Calculated properties

Q: What does r²SCAN give for CoSc7Cl12 in R-3?
A: The Co 3d electron count per atom (filled states) is 7.8, the band center ε_3d − E_VBM of occupied Co states is -1.99 eV, the Sc 3d electron count per atom (filled states) is 1.7, the band center ε_3d − E_VBM of occupied Sc states is -2.70 eV, the Cl 3p electron count per atom (filled states) is 5.5 and the band center ε_3p − E_VBM of occupied Cl states is -5.64 eV.

Q: What does r²SCAN give for Ti8C3ON4 in R-3m?
A: The elastic constant C11 is 532 GPa, the elastic constant C12 is 142 GPa, the elastic constant C13 is 152 GPa, the elastic constant C33 is 525 GPa, the elastic constant C44 is 204 GPa and the elastic constant C14 is -12.1 GPa.

Task: estimate the r²SCAN result for zavaritskite (BiOF) in P4/nmm.
Answer: principal component of the electric field gradient at the bismuth site -27.5 ×10²¹ V/m², EFG asymmetry parameter η at the Bi site 0.00, unsigned quadrupole coupling constant (QCC) of Bi 281 MHz, highest pure quadrupole resonance frequency of bismuth 46.8 MHz, principal component of the electric field gradient at the oxygen site 1.66 ×10²¹ V/m² and EFG asymmetry parameter η at the O site 0.00

Task: estimate the r2SCAN+rVV10 result for C3HF6KO4S2 in C2/c.
Answer: principal component of the electric field gradient at the potassium site -2.18 ×10²¹ V/m², EFG asymmetry parameter η at the K site 0.58, unsigned quadrupole coupling constant (QCC) of K 3.17 MHz, highest pure quadrupole resonance frequency of potassium 1.67 MHz, principal component of the electric field gradient at the hydrogen site 2.90 ×10²¹ V/m² and EFG asymmetry parameter η at the H site 0.16

Task: estimate the r²SCAN result for SrLa3Pd8 in R3m.
Answer: unscreened Drude plasma energy 3.27 eV, lowest plasmon frequency 9.11 eV, absorptance averaged over the solar spectrum in the opaque limit 43 %, daylight transmittance of a 10 nm film 25 %, spectral extent of optical hyperbolicity 0.00 eV and ⟨ε2^inter⟩ (800–2500 nm) 36

Task: estimate the r²SCAN result for Na2Y2HfS6 in C2/m.
Answer: calculated lowest direct bandgap including spin-orbit interaction 2.71 eV

Q: What does r²SCAN give for TlHgIrF6 in P-31c?
A: The mean Bader charge on thallium atoms is 0.95 e, the mean Bader charge on mercury atoms is 1.21 e, the mean Bader charge on iridium atoms is 1.80 e and the mean Bader charge on fluorine atoms is -0.66 e.

Task: estimate the r²SCAN result for Mg2ZnIn in P4/mmm.
Answer: unsigned quadrupole coupling constant (QCC) of Zn 0.355 MHz, highest pure quadrupole resonance frequency of zinc 0.106 MHz, principal component of the electric field gradient at the indium site -0.77 ×10²¹ V/m², EFG asymmetry parameter η at the In site 0.00, unsigned quadrupole coupling constant (QCC) of In 14.5 MHz and highest pure quadrupole resonance frequency of indium 2.41 MHz

Q: What does r2SCAN+U give for AgNiCl2F3 in C2/c?
A: The separation of the two highest valence bands in the VBM spin channel is 0.01 eV.

Task: estimate the r²SCAN result for Li3Cu4F12 in Im-3.
Answer: average Bader volume of Li 3.3 Å³, average Bader volume of Cu 8.1 Å³ and average Bader volume of F 13.1 Å³

Q: What does r²SCAN give for Ta2RhPt in I4/mmm?
A: The mean atomic volume is 15.8 Å^3/atom.

Task: estimate the r²SCAN result for recoil-free γ-ray resonance absorption by antimony-121 in LiSbO3 (lithium antimonate) in Pnna.
Answer: isomer shift at Sb nuclei (InSb standard) 8.14 mm/s, Sb quadrupole coupling constant 2.44 mm/s, principal component of the electric field gradient at the antimony site -5.56 ×10²¹ V/m² and EFG asymmetry parameter η at the Sb site 0.33

Q: What does r2SCAN+rVV10 give for K2NpO2Br4 in C2/m?
A: The unsigned on-site spin magnetic moment (Np, w/ SOC) is 0.75 μ_B.

Q: What does r²SCAN give for TiFeCoNi in Pmmm?
A: The ρλ figure of merit along the worst transport axis is 14.2 ×10⁻¹⁶ Ω m² and the transport spin polarization Pt is -45 %.

Q: What does r²SCAN give for Sc2Nb4Si3C3 in C2/c?
A: The DOS at the Fermi level is 0.35 per eV per atom.

Q: What does r²SCAN give for La3CuGa3 in C2/m?
A: The plasma energy ħω_p is 1.87 eV, the root-mean-square Fermi velocity is 2.53 ×10⁵ m/s, the product of electrical resistivity ρ and carrier mean free path λ is 38.9 ×10⁻¹⁶ Ω m², the lowest Drude plasma frequency is 1.41 eV, the largest principal value of ωp is 2.17 eV and the resistivity–mean free path product along the best axis is 29.0 ×10⁻¹⁶ Ω m².